DFT results

When AgAlSnTe4 (I-4) is calculated with Boltzmann equation in the hybrid HSE06, the share of the lattice thermal conductivity that is tunnelling between modes at 300 K by the Boltzmann equation in HSE06 is 1.86 %, the ratio of the lattice thermal conductivity in HSE06 at 300 K in the best direction to that in the worst is 1.18, the lattice thermal conductivity in HSE06 at 300 K in the worst direction is 2.16 W/(m K), the mean width of the phonons, as a share of their frequency, in HSE06 at 300 K is 1.8 % and the mean lattice thermal conductivity at 300 K by the Boltzmann equation in HSE06 is 2.29 W/(m K).
When Ba3CoTa2O9 (P-3m1) is calculated with Boltzmann equation in the hybrid HSE06, the share of the lattice thermal conductivity that is tunnelling between modes at 300 K by the Boltzmann equation in HSE06 is 8.59 % and the mean width of the phonons, as a share of their frequency, at 300 K by the Boltzmann equation in HSE06 is 1.78 %.